compound	symmetry	system	functional	remark	result
monoclinic HfO2	P21/c	Lu_Hf–C_O center	PBE0	the host may rearrange around C_O–Lu_Hf(+5); C_O–Lu_Hf(+5) may not be converged	(5+/3+) defect level above the top of the valence band 2.65 eV
cubic Ti3W	Fm-3m	(111) slab, Ti termination above W	r²SCAN	-	WF 3.60 eV
post-aragonite BaCO3	-	S_O defect, Wyckoff 4e, x = 0.25, y = 0.55, z = 0.63	r²SCAN with HSE06 band edges	further charges may be stable	(+/0) defect level above the top of the valence band 0.87 eV; donor ionization energy (+/0) 5.60 eV
Zr2TaC2	C2/c	(131) surface, ending in Ta over Zr4C4	r²SCAN	-	WF 3.69 eV
orthorhombic CsSeCN	Pnma	H_i defect	r²SCAN+rVV10 with HSE06 band edges	-	unpaired-electron count n_unp at a net charge of +1 0.00; unpaired-electron count n_unp at a net charge of 0 1; unpaired-electron count n_unp at a net charge of -1 0.00
4H-SiC	-	V_Si–Ga_Si center	HSE	Ga_Si–v_Si(0) can rearrange into a lower defect; Ga_Si–v_Si(-1) can rearrange into a lower defect; Ga_Si–v_Si can rearrange into a lower defect	acceptor ionization energy (0/-) 0.73 eV; (0/-) defect level below the bottom of the conduction band 2.41 eV
olivine-type Ca2SiSe4	-	Ca_i defect	r²SCAN+rVV10 with HSE06 band edges	further charges may be stable	free-to-bound emission linewidth at 300 K (hole capture in charge state 0) 0.49 eV
triclinic LiGeSe2	P-1	I_Se defect, lattice site 2i, frac. coords [0.26, 0.66, 0.07]	HSE	further charges may be stable	(+/-) defect level above the top of the valence band 1.57 eV; (+/-) defect level below the bottom of the conduction band 0.49 eV